Calculated properties

## ordered Li4In2Al0.5Ga0.5As (C2/m)
PBEsol results
remark: doubtful: the cell and its end members may not have kept one structure
mixing enthalpy with respect to R-3m Li4In2GaAs and R-3m Li4In2AlAs: 0.729 meV/atom